Calculated properties

(110)-oriented intermetallic TiMnRh2 surface [P4/mmm, #123], 4.3 Å film | PBEsol | magnetic moment per atom 1.09 μB per atom
VTaO4 [P21/c], (001) surface, 7.5 Å film | r²SCAN+D3(BJ) | magnetic moment per atom 0.33 μB per atom
(100)-oriented intermetallic MoCo2Ni surface [I-4m2, #119], 3.5 Å film | SCAN+rVV10 (remark: doubtful) | magnetic moment per atom 0.82 μB per atom
Ca2MnO4 (dicalcium manganate) [Pbam, #55], (010) surface, 13.9 Å film | PBEsol | magnetic moment per atom 0.43 μB per atom
(110)-oriented intermetallic Co4PdAl5 surface [P4/mmm, #123], 6.0 Å film | BEEF-vdW | magnetic moment per atom 0.18 μB per atom
ZrCoPt2, (100) film, about 8 Å thick ({110} on the underlying tetragonal axes), with Fe for the outermost Co | r²SCAN | magnetic moment per atom 0.54 μB per atom
(110)-oriented intermetallic WCr3 surface [Fm-3m, #225], 6.2 Å film | PBEsol (remark: doubtful) | magnetic moment per atom 0.07 μB per atom
(110)-oriented intermetallic TaMnCo2 surface [Fm-3m, #225], 8.3 Å film | HISS | magnetic moment per atom 1.50 μB per atom
Fe2Ga2S5 (iron gallium sulfide) [P63/mmc, #194] | HSE06 (remark: not the ground state) | magnetic moment per atom 0.89 μB per atom
intermetallic PtNi2Cu3 [P3m1, #156] | HISS | magnetic moment per atom 0.37 μB per atom
Au2FeCoF12 (gold iron cobalt fluoride) [P-1, #2] | TASK | magnetic moment per atom 0.56 μB per atom
(11-20)-oriented intermetallic Co2AgAl4 surface [R-3m, #166], 7.0 Å film | MS0 | magnetic moment per atom 0.34 μB per atom